[HSE06//r2SCAN+rVV10] HF/fluorinated α-Al2O3(0001), θ(HF) = 2.9 nm⁻², bridging F before adsorption 15.3 nm⁻², reaction HF(g) → HF(surface, split or whole), simulation cell with a 1.37 nm² cross-section parallel to the surface (remark: not checked against measurements; a rebuilt layer, which a real surface needn't reach): mean reaction energy (from zero up to this coverage) = -0.57 eV, mean reaction energy (from 1.5 per nm² up to this coverage) = -0.75 eV
[DFT (r2SCAN)] F-43m InP host with titanium incorporated at 3.12% of the indium lattice positions (6.1×10²⁰ cm⁻³), neutral dopants repeated periodically, r2SCAN-rVV10 lattice constants of the undoped host, site symmetry -42m, SOC neglected (remark: not checked against measurements; another form is close in energy, and other methods may prefer it): mean energy of the second-lowest majority-spin Ti d level in the conduction band (above the valence band edge) = 1.97 eV, bottom of the second-lowest majority-spin Ti d level in the conduction band (above the valence band edge) = 1.61 eV, top of the second-lowest majority-spin Ti d level in the conduction band (above the valence band edge) = 2.74 eV, filling of the second-lowest majority-spin Ti d level in the conduction band = 0.0 %, share on Ti of the second-lowest majority-spin Ti d level in the conduction band = 51 %
[r2SCAN+rVV10 in VASP] Ni/Al(111) (single adatom, 3% biaxial compression) (remark: not checked against measurements): hopping diffusion barrier in the easiest direction = 0.034 eV
[HISS] O-site N near the a-HfO2/a-InGa3Zn2O8 interface, d = 1.9 Å from interface 1 into a-HfO2, first shell 3 Hf / 1 Zn (remark: one site in one model; a metastable level in HSE06; includes a wider rearrangement of the stack; not converged with the cell's size; the same calculation in HSE06 missed its lab check): transition level above valence band of amorphous InGa3Zn2O8 (+4/+3) = 3.65 eV
[hybrid DFT (HSE06)] cubic Y2O3, iron dopant on an yttrium site (Fe_Y), charge +1, spin 2, on the Y site with 6 O at a mean 2.28 Å, about Ci symmetry: net spin on all the Fe atoms = 3.76 electrons, net spin on all the O atoms = 0.21 electrons, net spin on all the Y atoms = 0.02 electrons
[optB88-vdW//rev-vdW-DF2] NH2NH adsorbate on Ru(10-15) predosed with 1.2 dmpd per square nanometre, 1.69 nm² cell, dmpd: 2,4-dimethylpentadienyl (remark: the same calculation in rev-vdW-DF2 missed its lab check on clean surfaces; the clean surface was searched harder than the layer; the clean surface's cell may differ in width): change in adsorption energy from the clean surface (positive if weaker) = 0.24 eV
[DD-r2SCAN] zincblende GaAs, nickel dopant on a gallium site (Ni_Ga), most stable geometry for each charge state: lowest principal value of the elastic dipole (positive if it expands the crystal) (charge -2, Fermi level at the valence band top) = -4.6 eV, middle principal value of the elastic dipole (positive if it expands the crystal) (charge -2, Fermi level at the valence band top) = -1.0 eV, highest principal value of the elastic dipole (positive if it expands the crystal) (charge -2, Fermi level at the valence band top) = -1.0 eV
[optB88-vdW//rev-vdW-DF2] the reaction Ni(dmap)2* → Ni(CH3N(CH3)CH2C(CH3)O)(dmap)* + H* on Ni/Si-terminated NiSi(111) precovered with 2.6 Si per nm², 1.54 nm² cell, dmap: 1-dimethylamino-2-propoxide (remark: the same calculation in rev-vdW-DF2 missed its lab check on clean surfaces' barriers; the barrier may be too high, as the path starts above the reactants' lowest state; the clean surface was searched harder than the layer; it binds differently on the clean surface): energy of the transition state less that on the clean surface, both relative to the gas = 1.90 eV
[rev-vdW-DF2] subsurface interstitial C under the ferromagnetic Co(0001) surface, 2.1 C atoms/nm², most stable site 2.15 to 4.3 Å deep: vibrational frequency of C in the fixed host (lowest of three modes) = 641 cm⁻¹, vibrational frequency of C in the fixed host (middle of three modes) = 643 cm⁻¹, vibrational frequency of C in the fixed host (highest of three modes) = 667 cm⁻¹
[DFT (r2SCAN)] Ge [Fd-3m, cubic], ordered Se-for-Ge substitution (1 per 16 Ge sites), F-43m Ge15Se cell, zero net charge, [111] tensile loading, transverse and shear stresses relaxed: true tensile stress (at 15% tensile strain) = 9.77 GPa, true tensile stress (at 16.2% tensile strain) = 10.1 GPa, true tensile stress (at 17.5% tensile strain) = 10.2 GPa, true tensile stress (at 20% tensile strain) = 10.1 GPa, true tensile stress (at 22.5% tensile strain) = 8.78 GPa
[RPBE + harmonic transition-state theory on rescaled r2SCAN geometries and vibrations] additional He atom in a-Ti42Si8N50, averaged over cells, tunneling neglected (remark: not checked against measurements; a cell of the glass isn't fully settled; the settled glass's own saddles weren't calculated, which makes the barrier unsure; a most stable site has a host atom moved to another place, and a lower one may have been missed; mostly host atoms move at a saddle, so the prefactor is poor; for H in metallic glasses such barriers are mostly above the measured ones; a learned potential made the glass; may be off by several orders of magnitude): log10 of the diffusivity in m²/s (25 °C) = -43.1, log10 of the diffusivity in m²/s (100 °C) = -35.9, log10 of the diffusivity in m²/s (400 °C) = -23.0
[a mean-field microkinetic model on r2SCAN+rVV10//rev-vdW-DF2 (worse than guessing on published processes)] TiF4/H2/NH3 thermal ALD of TiN (dosed in that order) on N/Ti-terminated TiN(100), doses: 10 Pa for 2 s then 100 Pa for 10 s then 100 Pa for 10 s, with 5 s purges (remark: this model missed its lab check; the model lacks some of a nitride's states, so a lack of growth may be false; no growth of TiN; that may be false, as this functional puts deposition too far uphill): net N growth per cycle (400 °C) = 0.00 atoms/nm², net Ti growth per cycle (400 °C) = 0.00 atoms/nm²
[DD-PBE0 on HSE06 geometries] monoclinic HfO2 [P21/c, monoclinic], tin-tin pair (Sn_Hf–Sn_Hf), charge +1, spin 1/2, about C1 symmetry, nucleus: Hf with 7 O at 2.04 to 2.24 Å, 2.24 Å from the atom with the most spin: net spin on the atom (in its Voronoi cell) = -0.012 electrons
[r2SCAN on r2SCAN+rVV10 geometries] pristine GaN(10-10), surface Ga atom (bonded to 3 N, and to F of the adsorbate; 0.1 Å below the adsorbate-free surface's top heavy atom; Ga-N 1.83 to 1.93 Å, Ga-adsorbate F 1.98 Å) beside intact adsorbed WF6, θ = 1.01 nm⁻² (remark: partly dissociated, with a bond stretched by over 18%): Bader charge of Ga (ground state) = 1.67 e, Bader charge of Ga (with the core hole, counting its charge) = 2.00 e
[ωB97M-V/SMD//B3LYP-D4] TS1 for H3O⁺ acid hydrolysis of the Ge-O bond in GeH(SiH3)2-OH, a SiGe cluster model, in water, 3 further explicit waters, etchant at 1 mol/L, associative path; at this point: Ge-O forms and H transfer: Ge-O Wiberg bond order (bond to the leaving group) = 0.55, intrinsic atomic orbital charge on the central Ge = 0.45 e, intrinsic atomic orbital charge on the leaving O = -0.74 e, Ge-O Wiberg bond order (forming bond) = 0.11
[r2SCAN+rVV10 with HSE06 band edges] 2H-MoTe2 [P63/mmc], La on Mo's site (remark: the carriers may be the host's own; this method missed its lab check on levels): zero phonon line (electron capture at charge 0) = 0.68 eV, relaxation energy (electron capture at charge 0) = 0.09 eV, mean phonon energy (electron capture at charge 0) = 18 meV, lower bound on the Huang Rhys factor (electron capture at charge 0) = 4.8, classical barrier to nonradiative capture (electron capture at charge 0) = 1.01 eV, emission width at 300 K (electron capture at charge 0) = 0.16 eV
[DFT (r2SCAN)] Ta2N [P-31m, trigonal], sulfur interstitial (S_i), ground-state site, kick-out geometry with S on the N site, S neighbors: 6 Ta and 1 N, matrix N shifted off-lattice: vibrational energy ħω of S in the fixed host (lowest of three modes) = 55 meV, vibrational energy ħω of S in the fixed host (middle of three modes) = 55 meV, vibrational energy ħω of S in the fixed host (highest of three modes) = 58 meV
[optB88-vdW on rev-vdW-DF2 geometries] bare Ti(0001) surface, ordered monolayer of the amine C10H6F17N (R-NH2 → RNH2*, R = 1H,1H,2H,2H-perfluorodecyl), Γ = 2.25 molecules nm⁻², 1/cell (remark: not checked against measurements; r2SCAN+rVV10's magnetism here may be an artefact; noisy by about 0.05 eV): work function of the uncoated surface = 4.58 eV
[r2SCAN+rVV10] short-circuited Pt(001)/KNbO3(001)/Pt(001) capacitor with a tetragonal P4mm film, NbO2-bottom, KO-top film 16 cation planes thick, fcc Pt electrodes in-plane matched to the film, abrupt single-domain, P toward the top electrode after spontaneous reversal from the opposite direction, plane numbering increasing along P (remark: not checked against measurements): out-of-plane polar cation-anion offset in cation plane 1 = 0.03 Å, out-of-plane polar cation-anion offset in cation plane 2 = 0.14 Å, out-of-plane polar cation-anion offset in cation plane 3 = 0.16 Å, out-of-plane polar cation-anion offset in cation plane 4 = 0.11 Å, out-of-plane polar cation-anion offset in cation plane 5 = 0.16 Å, out-of-plane polar cation-anion offset in cation plane 6 = 0.11 Å
[r2SCAN+rVV10] zinc blende Al0.75Sc0.25N with Ca on 8.33% of the cation sites and Hf on 8.33% of the cation sites, stress-free, one quasi-random Al28Sc12Hf4Ca4N48 cell: effective coordination number of Hf = 3.9, mean bond length of Hf = 2.045 Å, effective coordination number of N = 3.7, mean bond length of N = 1.969 Å
[DD-RSH-CAM] tausonite (SrTiO3), calcium dopant on a titanium site (Ca_Ti): transition level above valence band (0/-2) = 1.29 eV, transition level below conduction band (0/-2) = 2.98 eV
[DFT (r2SCAN)] OsAl [Pm-3m, cubic], freestanding NW (wire axis ∥ [110], D = 0.8 nm), wire stoichiometry Al8Os8, 16 atoms in the 1D unit cell (remark: partly reconstructed from the ideal cut; magnetic here, unlike the bulk, perhaps spuriously; functionals differ widely on its moments; its moments gain little, and may vanish with more k-points): largest atomic magnetic moment = 0.19 μB, lowest atomic magnetic moment (negative if opposed to the largest) = -0.04 μB, net sum of the atomic magnetic moments (per 16-atom cell) = 0.60 μB
[DFT (r2SCAN)] CaF2 [Fm-3m, cubic], gold dopant on a calcium site (Au_Ca) (remark: this charge state isn't settled): Bader charge of the Au atom (defect charge +2) = 1.90 e, Bader charge of the Au atom (defect charge +1) = 1.61 e
[r2SCAN+rVV10] AlN in the flat-layer P6_3/mmc-type hexagonal structure (planarity imposed), with Be on 8.33% and Si on 8.33% of cation sites, stress-free, Al40Be4Si4N48 SQS supercell, one configuration: mean Bader charge of Al = 2.53 e, mean Bader charge of Be = 1.75 e, mean Bader charge of Si = 3.17 e, mean Bader charge of N = -2.52 e